Computed values

crystal  space group  theory  atomic volume [Å^3/atom]
LaCu2Ga3  P6/mmm  PET-OMat-S (machine-learned potential)  17.7